{"compound": "amorphous InGaZnO4 (cooled at 270 K/ps)", "system": "O atom (bonded to 2 In and 2 Ga at 1.85 to 2.49 Å), defect-free, quenched sample 5", "method": "r2SCAN with semicore states", "remark": "such values missed their lab check; a learned potential made the glass", "quadrupole coupling C_Q of ¹⁷O [MHz]": 3.26}